Task: estimate the Boltzmann equation in PET-MAD, on a structure that the potential relaxed and DFT didn't result for As1 Ca2 Cd1 Sb1 in Cmc21 (temperature: 300).
Answer: share of the lattice thermal conductivity that is tunnelling between modes at 300 K by the Boltzmann equation in a learned potential 6.79 %, share of the heat-carrying phonons' scattering that is by four-phonon collisions at 300 K by the Boltzmann equation in a learned potential 5.6 %, free path beyond which half of the heat is carried at 300 K by the Boltzmann equation in a learned potential 25.8 nm, lattice thermal conductivity along a at 300 K by the Boltzmann equation in a learned potential 2.33 W/(m K), lattice thermal conductivity along b at 300 K by the Boltzmann equation in a learned potential 1.27 W/(m K) and lattice thermal conductivity along c at 300 K by the Boltzmann equation in a learned potential 1.49 W/(m K)